Compound, System, Functional, Result
otherwise H-covered Si(001)-(2×1) with SB steps (nonrebonded), "reaction Si2H6(g) → SiH3* + SiH3* (dissociative adsorption) at two neighbouring atoms of a step's edge (bare Si and bare Si), lateral cell area of 4.73 nm²", r²SCAN+rVV10, "ΔZPE_ads before reaction 0.03 eV; ZPE correction to the reaction energy, separated reactants → product 0.07 eV"
α-cristobalite SiO2(101) with 4.9 single silanols per nm², "reaction O-SiMe3* + OH → O-SiMe2(OH)* + Me (ligand's substitution by a radical; following O-H* + SiMe3(NMe2) → O-SiMe3* + HNMe2; the grafted Si is bonded to one O of the surface), 1.63 nm² cell", r²SCAN+rVV10, ΔZPE_ads before reaction 0.06 eV